{"compound": "H8HfZr3", "space_group": "I4/mmm", "method": "LAK", "remark": "doubtful: it includes the strain energy of another functional's geometry", "ZrH2–HfH2 mixing energy (I4/mmm endmembers as reference) [meV per atom]": -1.997}